DFT results

CuAl2O4 spinel, [111] axis strained uniaxially by +0.5%
functional: DFT (r2SCAN)
remark: doubtful: the cells may be in different spin or electronic states, so their differences needn't come from the stated change
density of states within about 0.4 eV of the Fermi energy: 0.420 states/eV per atom
degree of spin polarisation around EF: -96.05 %
maximum local spin moment: 0.671 μB

Ti2SiMoC4 [P3m1, #156], -3% (0001) biaxial strain
functional: rMS-RPBEl
density of states within about 0.4 eV of the Fermi energy: 0.345 states/eV per atom

Co3Ni3Ge2Si4 [Pm, #6], at p = 16 GPa
functional: BEEF-vdW
remark: doubtful: the average over energy may be far from the value at the Fermi level itself, and can even change the other way
density of states within about 0.4 eV of the Fermi energy: 0.484 states/eV per atom

PtNi [R-3m, #166], NM calculation
functional: WC
density of states within about 0.4 eV of the Fermi energy: 1.924 states/eV per atom

VHf3S4Te4 [P3m1], +2.4% shear strain between [11-20] and [0001]
functional: r2SCAN+rVV10
remark: doubtful: the cells may differ in a second way, such as a distortion that only some of them made, so their differences needn't come from the stated change
density of states within about 0.4 eV of the Fermi energy: 0.309 states/eV per atom
degree of spin polarisation around EF: 34.62 %
maximum local spin moment: 1.623 μB
total energy per atom referenced to zero strain: -0.708 meV atom⁻¹

TaFeP [Pnma, #62]
functional: WC
density of states within about 0.4 eV of the Fermi energy: 0.426 states/eV per atom

Hf3ZrSe3Te5 [P3m1]
functional: r2SCAN+D3(BJ)
density of states within about 0.4 eV of the Fermi energy: 0.191 states/eV per atom

α-ThSi2-type LaSi2 [I41/amd, #141]
functional: DFT-LDA
density of states within about 0.4 eV of the Fermi energy: 0.537 states/eV per atom

Ta3Si [I-4, #82]
functional: DFT (r2SCAN)
density of states within about 0.4 eV of the Fermi energy: 0.601 states/eV per atom
modulus of rigidity (Hill average): 92.30 GPa
Young's modulus (Voigt–Reuss–Hill average): 242.9 GPa
single-crystal elastic constant C11: 318.7 GPa
single-crystal elastic constant C12: 201.3 GPa
single-crystal elastic constant C13: 136.8 GPa

Pt3PdSe8 [R-3m, #166], +1.8% shear deformation between [11-20] and [0001]
functional: vdW-DF-cx
density of states within about 0.4 eV of the Fermi energy: 0.168 states/eV per atom

Ba2Cu2BiAs [P-6m2, #187], at p = 1.5 GPa
functional: BLYP
density of states within about 0.4 eV of the Fermi energy: 0.182 states/eV per atom

Ti4CoCu8Al3 [P4/mmm, #123], +0.8% (001) biaxial strain
functional: DFT (r2SCAN)
density of states within about 0.4 eV of the Fermi energy: 0.550 states/eV per atom
degree of spin polarisation around EF: 5.64 %
maximum local spin moment: 1.807 μB